{"compound": "K4NpF10", "space_group": "I4/m", "method": "r2SCAN", "density of states at the Fermi level with spin-orbit coupling [per eV per atom]": 0.49}